DFT results

InLa$_{2}$LiS$_{5}$ in #36 by DFT (r2SCAN) -> quadrupole coupling size (In) 81.7 MHz, highest NQR line (In) 13.6 MHz
TiGaAl in I41/amd by DFT (r2SCAN) -> unscreened plasma energy of free electrons 3.54 eV, least unscreened plasma energy over polarisations 3.09 eV, lowest plasmon 16.22 eV, sunlight absorbed by an opaque piece 44 %, daylight through a 10 nm film 22 %, width of hyperbolic range 0.00 eV
Zn$_{2}$Mg$_{4}$Y in #65 by DFT (r2SCAN) -> elastic constant (C44) 49.1 GPa, elastic constant (C55) 54.8 GPa, elastic constant (C66) 28.4 GPa
Sr2Mg3In2 in C2/m by DFT (r2SCAN) -> field gradient Vzz (Sr) 2.84 ×10²¹ V/m², field gradient's asymmetry (Sr) 0.82, quadrupole coupling size (Sr) 21.0 MHz, highest NQR line (Sr) 3.30 MHz, field gradient Vzz (In) 8.63 ×10²¹ V/m², field gradient's asymmetry (In) 0.20
AmMnSrRaO$_{6}$ in #216 by r2SCAN+U -> mean electron mass 2.50 m_e
Zn$_{2}$AuIr in #139 by DFT (r2SCAN) -> interband ε2 (0.5 eV) 15, interband ε2 (0.75 eV) 21, interband ε2 (1 eV) 20, interband ε2 (1.25 eV) 20, interband ε2 (1.5 eV) 20, interband ε2 (2 eV) 16
Ga$_{3}$ZnZr$_{2}$ in #166 by DFT (r2SCAN) -> states at the Fermi level per eV per atom of its element (Zr 4d) 1.09, states at the Fermi level per eV per atom of its element (Zn 3d) 0.018, states at the Fermi level per eV per atom of its element (Ga 4s) 0.011, states at the Fermi level per eV per atom of its element (Ga 4p) 0.097
hexagonal Y$_{2}$O$_{2}$S by DFT (r2SCAN) -> field gradient Vzz (Y) 1.15 ×10²¹ V/m², field gradient's asymmetry (Y) 0.00, field gradient Vzz (O) -1.59 ×10²¹ V/m², field gradient's asymmetry (O) 0.00, quadrupole coupling size (O) 0.986 MHz, highest NQR line (O) 0.296 MHz
ZnMgSc$_{2}$ in #123 by DFT (r2SCAN) -> elastic constant (C11) 95.9 GPa, elastic constant (C12) 41.1 GPa, elastic constant (C13) 55.3 GPa, elastic constant (C33) 66.0 GPa, elastic constant (C44) 67.5 GPa, elastic constant (C66) 45.5 GPa
AuCu3-type In$_{3}$Tm by DFT (r2SCAN) -> mean Bader basin volume (Tm) 17.5 Å³, mean Bader basin volume (In) 26.1 Å³
BiSn$_{3}$In$_{12}$ in #123 by DFT (r2SCAN) -> reflectance (450 nm) 86 %, reflectance (550 nm) 86 %, reflectance (633 nm) 84 %, reflectance (650 nm) 84 %
Sn$_{3}$Sr$_{2}$Ge in #25 by DFT (r2SCAN) -> mean Bader charge (Sr) 1.39 e, mean Bader charge (Sn) -0.64 e, mean Bader charge (Ge) -0.88 e
Pa$_{2}$BaCs$_{2}$O$_{7}$ in #139 by DFT (r2SCAN) -> mean electron mass 16.00 m_e
Ga$_{3}$Nb$_{2}$ in #83 by DFT (r2SCAN) -> interband ε2 (0.5 eV) 63, interband ε2 (0.75 eV) 35, interband ε2 (1 eV) 33, interband ε2 (1.25 eV) 29, interband ε2 (1.5 eV) 29, interband ε2 (2 eV) 20
MnCaSrF$_{6}$ in #149 by r2SCAN+U shifted to the HSE06 gap -> refractive index at 589 nm (across c) 1.46, refractive index at 589 nm (along c) 1.44
C$_{16}$H$_{4}$N$_{2}$S$_{2}$F$_{6}$ in #2 by r2SCAN+rVV10 -> distance to the next valence band 0.82 eV
Sn2IF3 in C2221 by DFT (r2SCAN) -> elastic constant (C11) 20.4 GPa, elastic constant (C12) 6.1 GPa, elastic constant (C13) 8.9 GPa, elastic constant (C22) 18.3 GPa, elastic constant (C23) 12.8 GPa, elastic constant (C33) 31.4 GPa
CoPdTe4 in C2/m by r2SCAN+rVV10 -> interband ε2 (0.5 eV) 49, interband ε2 (0.75 eV) 44, interband ε2 (1 eV) 36, interband ε2 (1.25 eV) 32, interband ε2 (1.5 eV) 30, interband ε2 (2 eV) 23
V$_{2}$Rb$_{2}$Cs$_{2}$O$_{7}$ in #12 by r2SCAN shifted to the HSE06 gap -> refractive index at long wavelengths 1.77, electronic permittivity 3.14, refractive index at 589 nm 1.81, birefringence at long wavelengths 0.091, birefringence at 589 nm 0.097, Abbe number 32
CuCsCl$_{6}$ in #2 by r2SCAN+rVV10 -> energy of formation -0.95 eV/atom
OsCs$_{2}$Br$_{6}$ in #225 by r2SCAN+rVV10 -> nearest neighbours (Os–Br) 2.50 Å, nearest neighbours (Cs–Br) 3.74 Å
Ga$_{3}$V$_{4}$Y$_{2}$C$_{3}$ in #15 by DFT (r2SCAN) -> plasma frequency 1.90 eV, rms Fermi velocity 1.78 ×10⁵ m/s, resistivity times mean free path 26.7 ×10⁻¹⁶ Ω m², lowest plasma frequency 1.65 eV, highest plasma frequency 2.23 eV, resistivity times mean free path along best axis 20.5 ×10⁻¹⁶ Ω m²
Ca$_{3}$Sb$_{4}$ in #43 by r2SCAN+rVV10 -> electrons per atom (filled shells, Sb 5s) 1.8, band centre from the Fermi level (filled shells, Sb 5s) -9.03 eV, electrons per atom (filled shells, Sb 5p) 4.1, band centre from the Fermi level (filled shells, Sb 5p) -2.25 eV
WO$_{3}$ in #62 by DFT (r2SCAN) -> electron density of states mass 1.0 m_e, effective density of conduction states at 300 K 2.6e+19 per cm³, distance to the next conduction band 0.00 eV, hole mass 3.5 m_e, hole density of states mass 7.9 m_e, effective density of valence states at 300 K 5.6e+20 per cm³